DFT results

Q: What does r2SCAN with half a core hole give for an O atom (of a hydroxyl; neighbours Ga at 1.91 Å (which has 4 O), In at 2.08 Å (5 O); H at 0.989 Å; 0.99 Å from the defect) at interstitial H (charge +1; as a hydroxyl; nearest metals Ga at 2.4 Å, Ga at 2.5 Å, In at 2.7 Å, Ga at 2.8 Å and In at 3.5 Å) in amorphous InGaZnO4 with a low mass density of 5.53 g cm⁻³ (remark: such values missed their lab check; a learned potential made the glass)?
A: The O K-edge onset energy relative to that of the same atom in the defect-free cell is 1.38 eV and the O K-edge XAS centroid shift vs. the same atom in the defect-free structure is 1.33 eV.

Task: estimate the r2SCAN with half a core hole result for an O atom (of a hydroxyl; neighbours Ga at 1.95 Å (which has 5 O), Ga at 2.03 Å (6 O), In at 2.32 Å (5 O); H at 0.994 Å; 0.99 Å from the defect) at interstitial H (charge +1; as a hydroxyl; nearest metals Ga at 2.5 Å, Ga at 2.6 Å, Ga at 2.6 Å, In at 2.8 Å and In at 2.9 Å) in amorphous oxide of In and Ga in the atomic ratio 2:1 (remark: such values missed their lab check; a learned potential made the glass).
Answer: O K-edge onset energy relative to that of the same atom in the defect-free cell 2.03 eV and O K-edge XAS centroid shift vs. the same atom in the defect-free structure 1.62 eV